Q: What does PBE give for In$_3$Li$_5$O$_4$ in C2/m, monoclinic?
A: The avg. NN distance at the Li site (2 neighbors) is 1.857 Å.